Calculations on intact adsorbed CF2 on Ru(0001) surface with a monolayer of hydrogen adsorbed at fcc hollow sites (adsorption density 0.99 nm⁻²) with r2SCAN on r2SCAN+rVV10 geometries (remark: at best metastable, as a reacted form is lower; a bond of the surface opens) yield a work function with the adsorbate of 5.20 eV. Calculations on intact adsorbed TaF5 on bare Mo(110) slab (adsorption density 0.89 nm⁻²) with r2SCAN on r2SCAN+rVV10 geometries (remark: partly dissociated, with a bond stretched by over 18%) yield a work function with the adsorbate of 4.93 eV. With r2SCAN on r2SCAN+rVV10 geometries, we obtain for the adsorbed product of the step CCTBA → CO* + C11H10Co2O5* (CCTBA dissociates at its Co-C bond) on bare Pt(111) slab (adsorption density 0.94 nm⁻²) (remark: the program warned about the relaxation's electronic state; the product may have lower forms) a work function with the adsorbate of 5.29 eV. Calculations on reacted SF6 (split into F3S (with no bond to the surface) and 3 × F (on Al)) on bare Al(111) slab (adsorption density 0.91 nm⁻²) with r2SCAN on r2SCAN+rVV10 geometries (remark: other products may be lower) yield a work function with the adsorbate of 5.24 eV. With r2SCAN on r2SCAN+rVV10 geometries, we obtain for intact adsorbed SiMe3(OH) on bare Cu(111) slab (adsorption density 1.14 nm⁻²) a work function with the adsorbate of 3.78 eV.